DFT results

WTi3O8 (Immm, #71), -1.2% (001) biaxial strain by DFT-r2SCAN → spin polarization near E_F 53.47 %, maximum local spin moment 0.856 μB, strain energy 6.327 meV atom⁻¹, ⟨σ_∥⟩ (tension positive) -7.546 GPa
Re2VS4Se2 (P3m1, #156) by rMGGAC (remark: doubtful: the cells may be in different spin or electronic states, so their differences needn't come from the stated change) → spin polarization near E_F 56.63 %
Fe (Fm-3m) by GW (G0W0 from PBE) → spin polarization near E_F -10.93 %
Gd3In3Si (Imm2, #44) by DFT-r2SCAN → spin polarization near E_F 7.89 %, maximum local spin moment 7.012 μB
Fe3Cu4 (R3, #146), keeping the Fe3Ni4 lattice by DFT-r2SCAN → spin polarization near E_F -60.94 %, maximum local spin moment 2.814 μB
Rb2MoWCl12 (R-3m, #166), +3% (0001) biaxial strain by DFT-PBEsol → spin polarization near E_F 67.52 %, maximum local spin moment 1.066 μB, strain energy 2.110 meV atom⁻¹, ⟨σ_∥⟩ (tension positive) 0.431 GPa
Co2Ga2Se5 (P-3m1), at 4.5 GPa by DFT (LDA) → spin polarization near E_F -20.07 %, maximum local spin moment 0.485 μB
Mn3Co4Sn (P4/mmm, #123) by DFT-r2SCAN (remark: doubtful) → spin polarization near E_F 51.99 %
FeCl2F6 (R-3, #148) by rev-vdW-DF2 → spin polarization near E_F 97.03 %, maximum local spin moment 2.243 μB
La2Ru3CoZn4 (P-4m2, #115) by DFT-r2SCAN (remark: doubtful) → spin polarization near E_F -26.05 %
KReF6 (Fm-3m, #225), +2% [110] uniaxial strain by DFT-PBEsol → spin polarization near E_F 100 %, maximum local spin moment 1.523 μB, strain energy 0.047 meV atom⁻¹, uniaxial stress σ (positive in tension) 0.094 GPa
CoNiCl6 (P-31m, #162) by rev-vdW-DF2 → spin polarization near E_F 98.61 %, maximum local spin moment 0.733 μB
ZrVS2Se2 (P-3m1, #164), +2% (0001) biaxial strain by rev-vdW-DF2 → spin polarization near E_F 70.19 %, maximum local spin moment 1.178 μB, strain energy 6.532 meV atom⁻¹, ⟨σ_∥⟩ (tension positive) 2.501 GPa
NbCo4Mo5 (P4/mmm, #123) by GAM → spin polarization near E_F -18.88 %, maximum local spin moment 1.755 μB
SrMgCoGa2 (P4/mmm, #123), spin-polarized, FM by DFT-r2SCAN → spin polarization near E_F 36.33 %, maximum local spin moment 0.836 μB
MnFe8Pt2Pd (Amm2, #38), applied [001]–[010] shear of +6.75% by r2SCAN+rVV10 (remark: not the ground state) → spin polarization near E_F -60.82 %, maximum local spin moment 3.854 μB
Nb2MoReS8 (P3m1, #156) by rVV10 (remark: doubtful: the cells may be in different spin or electronic states, so their differences needn't come from the stated change) → spin polarization near E_F -0.47 %
Pd2Co3In3 (P-62m), on the lattice of Pd2Au3In3 by vdW-DF-C09 → spin polarization near E_F -69.97 %, maximum local spin moment 1.675 μB
NdBiTe (P4/nmm, #129) by DFT-r2SCAN → spin polarization near E_F 57.66 %, maximum local spin moment 2.807 μB
Pd2Co3Pt2Ni (I-4m2, #119), +1.5% (100) biaxial strain by DFT-HSE06 → spin polarization near E_F -17.03 %, maximum local spin moment 2.546 μB
PbSrCrSnO6 (F-43m, #216), keeping the BaSrCrSnO6 lattice by GAM → spin polarization near E_F 100 %, maximum local spin moment 2.320 μB
MnCu4Al5 (P4/mmm, #123) by MS-PBEl (remark: doubtful) → spin polarization near E_F -28.59 %
spinel CuCr2S4, initial space group I41/amd by DFT-PBEsol (remark: doubtful: differences from other cells or methods may come from unequal k-meshes, smearings or other settings) → spin polarization near E_F 80.12 %
BaV3O8 (C2/m, #12), +2% (001) biaxial strain by DFT-PBEsol → spin polarization near E_F 75.52 %, maximum local spin moment 0.802 μB, strain energy 3.190 meV atom⁻¹, ⟨σ_∥⟩ (tension positive) 1.814 GPa
Na3K3Zn2NiO6 (P31m, #157) by DFT-PBEsol → spin polarization near E_F -35.82 %, maximum local spin moment 1.648 μB
CaFe4Sb12 (Im-3) by WC → spin polarization near E_F -46.58 %, maximum local spin moment 0.546 μB
CoBiO (R-3m, #166) by DFT-r2SCAN (remark: doubtful) → spin polarization near E_F -44.41 %
MnWP2 (P6_3/mmc, #194) by DFT-PBEsol (remark: doubtful) → spin polarization near E_F -10.70 %
VPt3Se6Te2 (P3m1), +2% uniaxial strain along [11-20], other dimensions held by DFT (LDA) → spin polarization near E_F 48.33 %, maximum local spin moment 1.550 μB
Eu3TiPt4 (P4/mmm) by DFT-HSE06 → spin polarization near E_F -1.49 %, maximum local spin moment 6.957 μB
CeBiTe (P4/nmm, #129), (100) biaxial strain, ε_∥ = -4.5%, ε_⊥ = 0 by DFT-PBEsol → spin polarization near E_F 83.09 %, maximum local spin moment 0.607 μB, strain energy 54.01 meV atom⁻¹, ⟨σ_∥⟩ (tension positive) -7.093 GPa
Ba2NiP2 (I4/mmm, #139) by DFT-PBEsol → spin polarization near E_F -14.39 %, maximum local spin moment 0.451 μB